r²SCAN gives Eu1 In2 Ni2 (C2/m) (remark: without LO-TO splitting) a top zone-centre optical mode of 227 1/cm.